Sc₂GeC (R3m, #160) by RPA@r²SCAN => ΔEf -0.7 eV/atom
Zr₄RhGe (I422, #97) by r²SCAN => ΔEf -0.7 eV/atom
TaNbMoRh (P4mm) by optB88-vdW => ΔEf -0.3 eV/atom
TaW₃ (Immm, #71) by PET-OMAD-S (machine-learned potential) => ΔEf -0.1 eV/atom
SnZr₃CGe₃ (P3m1, #156) by WC (remark: doubtful: it includes the strain energy of another functional's geometry) => ΔEf 0.2 eV/atom
GeCl₄ (tetrachlorogermane) (I4̄2m, #121) by rVV10 => ΔEf -1.1 eV/atom
TiRhP (F-43m) by HSE (remark: doubtful: it includes the strain energy of another functional's geometry) => ΔEf -1.2 eV/atom
Mg2RhAl3 (R-3m) by GGA-PBEsol => ΔEf -0.4 eV/atom
ScPd₂CuGa₂ (P3̄m1, #164) by N12 (remark: doubtful: it includes the strain energy of another functional's geometry) => ΔEf -0.7 eV/atom
La₂NiGe₃ (Pmm2, #25) by GGA-PBEsol => ΔEf -0.8 eV/atom
In4P3As (R-3m) by optB88-vdW (remark: doubtful: it includes the strain energy of another functional's geometry) => ΔEf 0.0 eV/atom
Na₂ScAsS₄ (P2/m, #10) by MACE-MPA-0 (machine-learned potential) => ΔEf -1.1 eV/atom
Ca₂YS₃ (P3̄m1, #164) by r²SCAN => ΔEf -2.4 eV/atom
Ga3B2As5 (R3m) by SCAN (remark: doubtful: it includes the strain energy of another functional's geometry) => ΔEf -0.1 eV/atom
Nb₂VAu₂ (I4/mmm, #139) by r²SCAN-L => ΔEf -0.1 eV/atom
SrAuH₃ (R3m, #160) by HSE => ΔEf -0.3 eV/atom
ordered TaVGe₀.₅Si₀.₅ (P4mm, #99) by SevenNet-0 (machine-learned potential) => ΔEf -0.5 eV/atom
Rh2In3Sn (Fmm2) by HSE => ΔEf -0.5 eV/atom
Mo₃As₂P (P6̄2c, #190) by rev-vdW-DF2 => ΔEf -0.4 eV/atom
In2AlP2Sb (P-3m1) by GGA-PBEsol => ΔEf -0.1 eV/atom
ordered KMgP₀.₅Sb₀.₅ (P4mm, #99) by r²SCAN => ΔEf -0.7 eV/atom
LaRuSn (P4/nmm, #129) by BEEF-vdW => ΔEf -0.5 eV/atom
Y₅Zn (P4/mmm, #123) by LDA => ΔEf -0.1 eV/atom
ZnIn₃AsTe₄ (P1, #1) by PBEsol+D3 => ΔEf -0.3 eV/atom